Computed values

Crystal, Space group, System, Theory, Remark, Result
Rb3PtO4, I4/mmm, "neutral Rb interstitial, supercell of 32 atoms", BEEF-vdW, -, density of electronic states g(E) within roughly 0.4 eV on either side of the Fermi level 0.934 states/eV per atom
ZrMnFeP2, I-4m2, "neutral Mn monovacancy, supercell of 25 atoms", r2SCAN meta-GGA, -, density of electronic states g(E) within roughly 0.4 eV on either side of the Fermi level 0.585 states/eV per atom
Ta5Nb2C7, R-3m, "vanadium substituting for Ta (site 2 of 3), dopant: V, 6.67%", DFT-LDA, -, density of electronic states g(E) within roughly 0.4 eV on either side of the Fermi level 0.352 states/eV per atom
Sr3In7Ga4, P-1, -, r²SCAN+SOC, -, density of electronic states g(E) within roughly 0.4 eV on either side of the Fermi level 0.324 states/eV per atom
Zr2Ta2MoC5, Cm, "Nb substituting for Ta (site 1 of 2), sublattice concentration 1/6", DFT-LDA, -, density of electronic states g(E) within roughly 0.4 eV on either side of the Fermi level 0.315 states/eV per atom
MnAl, Pm-3m, "Hg substituting for Al, sublattice concentration 1/16", DFT (PBEsol), -, density of electronic states g(E) within roughly 0.4 eV on either side of the Fermi level 0.962 states/eV per atom; spin polarization near EF -69.72 %; cell spin magnetic moment 30.46 μB; maximum local spin moment 1.976 μB
Zr2PdAu, P4/mmm, "neutral Au monovacancy, supercell of 32 atoms", DFT (PBEsol), -, density of electronic states g(E) within roughly 0.4 eV on either side of the Fermi level 1.001 states/eV per atom
B1 CrN, -, "Au substituting for Cr, sublattice concentration 1/16", HSE06 hybrid DFT, not the ground state; doubtful: the cell isn't fully relaxed, density of electronic states g(E) within roughly 0.4 eV on either side of the Fermi level 0.036 states/eV per atom; spin polarization near EF 16.06 %; cell spin magnetic moment 46.99 μB; maximum local spin moment 2.689 μB
Fe16IrAu, C2/m, -, r2SCAN meta-GGA, -, density of electronic states g(E) within roughly 0.4 eV on either side of the Fermi level 0.553 states/eV per atom; spin polarization near EF -47.45 %; maximum local spin moment 2.775 μB
Ir2ZnGa, P4/mmm, "neutral Ga antisite on the Zn site, supercell of 32 atoms", HSE06 hybrid DFT, -, density of electronic states g(E) within roughly 0.4 eV on either side of the Fermi level 0.179 states/eV per atom
Ca2CoC, I-42d, "Ba substituting for Ca, sublattice concentration 1/12", r²SCAN+SOC, -, density of electronic states g(E) within roughly 0.4 eV on either side of the Fermi level 0.588 states/eV per atom
Hf2ZrTaS8, Cm, "Se substituting for S (site 6 of 8), sublattice concentration 1/16", optB88-vdW, -, density of electronic states g(E) within roughly 0.4 eV on either side of the Fermi level 0.288 states/eV per atom